First-principles data

- MgZn4Te2Se3 (P1): DFT (r2SCAN) calculated band-gap energy 2.0 eV
- MoPt3 (P4/mmm): BEEF-vdW calculated band-gap energy 0.0 eV
- glaserite-type V2ScK3O8: DFT (PBEsol) calculated band-gap energy 3.1 eV
- Y2C3N6 (C2/m), -4.5% biaxial strain in the (001) plane, other dimensions held: HISS calculated band-gap energy 4.0 eV
- CoCuAl2 (P4/mmm), on the lattice of TiCuAl2: hybrid DFT (HSE06) calculated band-gap energy 0.0 eV
- HgMgGe2As4 (I-4): hybrid DFT (HSE06) calculated band-gap energy 0.6 eV
- Mg2Si (Fm-3m), +3% biaxial strain in the (110) plane: mBEEF calculated band-gap energy 0.5 eV [measured: unstrained Mg2Si (antifluorite, Fm-3m): band gap 0.77 eV (0 K)]
- CrAu3 (Pm-3m): LDA+SOC calculated band-gap energy 0.0 eV
- CdIn2SiO6 (R-3): GW (G0W0@PBEsol) calculated band-gap energy 2.6 eV
- BaSrCu3O5 (Amm2), -1% biaxial strain in the (001) plane: DFT (r2SCAN) calculated band-gap energy 0.0 eV
- L12 NiPt3, +2.25% shear strain between [110] and [001]: vdW-DF-C09 calculated band-gap energy 0.0 eV
- HgAg2GeTe4 (I-42m): hybrid DFT (HSE06) calculated band-gap energy 0.2 eV
- GaInSe2 (C2/c): rev-vdW-DF2 calculated band-gap energy 0.0 eV
- Ga2ZnSiAs4 (I-42m), -2% biaxial strain in the (100) plane: DFT (r2SCAN) calculated band-gap energy 1.3 eV
- Hf2Ti3MoN6 (P-3m1): hybrid DFT (HSE06) calculated band-gap energy 0.0 eV
- HgGaAlTe2Se2 (C2): hybrid DFT (HSE06) calculated band-gap energy 1.8 eV
- Al2PSb (P3m1), +2% biaxial strain in the (0001) plane: SCAN0 calculated band-gap energy 1.7 eV
- SnGe2Te3 (Cm): HSE12 calculated band-gap energy 0.6 eV
- GaFe5 (C2/m), +2.4% uniaxial strain along [010], other dimensions held: hybrid DFT (HSE06) calculated band-gap energy 0.0 eV
- SnPb3Se4 (C2/m): HISS calculated band-gap energy 0.5 eV
- Sn3Ge3Pb4 (R3m): DFT (PBEsol) calculated band-gap energy 0.0 eV
- YBiOS2 (Ima2): mBEEF calculated band-gap energy 2.1 eV
- Ge7STe6 (R-3m): r²SCANh calculated band-gap energy 0.4 eV
- RuNb2 (I4/mcm), on the lattice of Nb2Fe: hybrid DFT (HSE06) calculated band-gap energy 0.0 eV
- copper scandium oxide (Pna21), on the lattice of CuGaO2: hybrid DFT (HSE06) calculated band-gap energy 2.6 eV [measured: unstrained CuScO2 (phase not stated): band gap 3.5 eV]
- MoTiS3Se (Cm): HSE03 calculated band-gap energy 0.0 eV
- AlMo4MgC2 (P-6m2): hybrid DFT (HSE06) calculated band-gap energy 0.0 eV
- V10CoNi (C2/m): DFT (PBEsol) calculated band-gap energy 0.0 eV
- AuAg3Sr4P2Sb2 (Imm2): hybrid DFT (HSE06) calculated band-gap energy 0.0 eV
- sodium gallate (I-42d), -3% biaxial strain in the (100) plane: DFT (PBEsol) calculated band-gap energy 2.8 eV
- As4Se5 (P21/m), at 6 GPa: HSE06+D3(BJ) calculated band-gap energy 0.9 eV
- AuMg5 (P4/mmm), on the lattice of Mg5Ni: hybrid DFT (HSE06) calculated band-gap energy 0.0 eV